Simulation summary

1. corundum (Al<sub>2</sub>O<sub>3</sub>), O-site C paired with O-site C, charge +1, spin 1/2, about C1 symmetry, nucleus: Al with 5 O at 1.86 to 1.97 Å and 1 C at 2.04 Å, 2.78 Å from the atom with the most spin: PBEsol on HSE06 geometries (remark: the isotropic part lacks core polarization) ²⁷Al Fermi contact coupling A<sub>iso</sub> 119 MHz, b(²⁷Al) = (A<sub>∥</sub> − A<sub>iso</sub>)/2 7.73 MHz
2. amorphous oxide with a metal composition of In:Ga:Zn = 1:3:6, O atom (bonded to 2 Ga and 1 Zn; 3.76 Å from the defect) at interstitial H (charge -1; as a hydroxyl; nearest metals Zn at 2.4 Å, In at 2.6 Å, Ga at 2.6 Å, Ga at 2.6 Å and Zn at 2.7 Å): HSE06 on r2SCAN geometries (remark: such values missed their lab check; a learned potential made the glass; metals trap two of the electrons, and in HSE06 such forms are almost never as stable as charge +1) ¹⁷O quadrupolar coupling constant C_Q 4.28 MHz
3. wurtzite AlN, Al-site Y paired with a vacancy on the Al sublattice, charge 0, spin 3/2, about Cs symmetry, nucleus: Y with 5 N at 2.15 to 2.61 Å, part of the defect, 4.28 Å from the atom with the most spin: HSE06 spin density integrated over the atom's Voronoi cell 0.000 electrons, s-projected spin magnetization within the atom's PAW sphere -0.001 electrons, PAW-sphere p spin population of the atom 0.002 electrons, d contribution to the site's PAW-sphere spin magnetisation 0.001 electrons, atomic f spin population ρ<sub>f</sub> (PAW sphere) 0.005 electrons
4. TeZn (F-43m, cubic), Zn-site Gd: HSE06 (remark: this method missed its lab check on levels) zero-phonon line for hole capture in charge state 0 1.92 eV, relaxation energy for hole capture in charge state 0 0.31 eV, avg. phonon energy (h⁺ capture at q = 0) 15 meV, S (Huang–Rhys, lower bound) for h⁺ capture at q = 0 21.5, ΔE<sub>b</sub> (classical, nonradiative hole capture, q = 0) 2.07 eV, PL peak position for radiative hole capture by the 0 charge state 1.61 eV
5. orthorhombic HfO<sub>2</sub> (Pca21, No. 29) with 6.25% of its cations replaced by Sr, one (001) cation plane being filled before the adjacent one is started, and 3.12% of its O sites left vacant to balance the charge, Hf<sub>30</sub>Sr<sub>2</sub>O<sub>62</sub> supercell, zero stress: r2SCAN+rVV10 mean anion polar displacement (fluorite reference) 0.296 angstrom
6. HfO<sub>2</sub>(-111) (monoclinic, chlorinated surface, 9.2 Cl/nm²), reaction Hf(CF3COO)4* → Hf vacancy + Hf(CF3COO)4(g) at a top Hf atom (originally bonded to 4 O and 3 Cl), surface unit cell of 1.31 nm²: HSE06-D3(BJ)//r2SCAN+rVV10 (remark: not checked against measurements; includes the strain of a crowded layer; may include a rearrangement of the surface) ΔE<sub>des</sub> of the etch product 3.24 eV
7. AlH(CH<sub>3</sub>)<sub>2</sub>* → AlH(CH<sub>3</sub>)* + CH<sub>3</sub>* on I-precovered (5.2 nm⁻²) Al/Sc-terminated Al<sub>3</sub>Sc(111), 1.16 nm² surface supercell: rev-vdW-DF2 (remark: this method missed its lab check on clean surfaces' barriers; an adsorbed state may be short-lived; only an estimate, as no saddle converged) activation energy from the adsorbed reactant 0.84 eV
8. the reaction CoCl2* + H* → CoCl* + HCl* on Al/Co-terminated CoAl(110) precovered with 6.6 H per nm², 0.91 nm² cell: RPBE//rev-vdW-DF2 (remark: only an estimate, as no saddle converged) transition-state energy relative to the separately adsorbed reactants 0.97 eV, E<sub>a</sub>,rev (from separately adsorbed products) 0.32 eV, transition-state destabilisation relative to the clean surface, both energies referenced to the gas (positive = less stable) -0.37 eV
9. amorphous In-Ga-Zn oxide (In:Ga:Zn = 5:1:3), Zn atom (bonded to 5 O at 1.97 to 2.26 Å), defect-free, quenched sample 6: LAK on r2SCAN geometries (remark: such values missed their lab check; a learned potential made the glass) C_Q (e²qQ/h) of ⁶⁷Zn 22.8 MHz
10. HfSiO4 (I41/amd), P on Si's site next to Ti on Hf's site, charge -2, spin 1/2, about C1 symmetry, nucleus: Ti with 7 O at 2.05 to 2.55 Å, part of the defect and with the most spin: HSE06 (remark: transition-metal guests' couplings missed their lab check; much of the isotropic part may be the PAW potential's error; the orbital term is left out, and may be large) ⁴⁷Ti isotropic hyperfine coupling constant 48.4 MHz
11. hydroxylated α-cristobalite SiO<sub>2</sub>(101) (single silanols, 4.9 OH/nm²), band of the antisymmetric N-C stretch of CH3 bonded to N (mixed with the rock of CH3 bonded to N; the lower in wavenumber of 2 such; one mode per cell) at the reacting site after the step O-H* + HfCp(NMe2)3 → O-Hf(NMe2)3* + CpH, 1.6 nm² supercell: PBEsol (remark: the product may have lower forms) mean bond length ⟨r⟩ of the stretching bonds 1.465 angstrom
12. an O vacancy in amorphous InGaZnO4 of low density (4.75 g/cm³), 168-atom sample no. 8: r²SCAN (remark: a learned potential made the glass; not checked against measurements; corrected for the glass's own relaxation; a lower path may be missing) long-range diffusion barrier relative to the most stable site, q = +2 1.36 eV
13. Pt2Si (I4/mmm), free-standing 0.63 nm diameter [001] nanowire, 12 atoms per repeat, as Pt8Si4: r²SCAN mean change in bond length after relaxation, relative to the as-cut structure -2.0 %, maximum wire width measured from nucleus to nucleus 4.6 angstrom
14. IrF<sub>4</sub>* → IrF<sub>3</sub>* + F* on Ir(100): r2SCAN+rVV10//rev-vdW-DF2 (remark: the same calculation in rev-vdW-DF2 missed its lab check) activation energy from the adsorbed reactant 0.40 eV
15. bixbyite In<sub>2</sub>O<sub>3</sub> (Ia-3, cubic), In-site Co, charge -1, spin 3/2, on the In site with 6 O at a mean 2.19 Å, about C2 symmetry, nucleus: In with 6 O at 2.15 to 2.21 Å, 3.33 Å from the atom with the most spin, mean of 2 alike: PBEsol on HSE06 geometries quadrupolar coupling constant C<sub>Q</sub> of ¹¹⁵In 143 MHz, spin density integrated over the atom's Voronoi cell -0.002 electrons
16. bare TiN(100) surface, ordered monolayer of the phosphonic acid C11H25O4P (R-PO(OH)2 → RPO3H* + ½ H2, R = 11-hydroxyundecyl), surface density 4.48 molecules per nm², 2 in each cell: rev-vdW-DF2 total number of gauche linkages in the tails 0 per cell, ⟨N<sub>bonds</sub>⟩ (molecule–surface) 2 per molecule, average O–Ti bond length (molecule–surface) 2.07 angstrom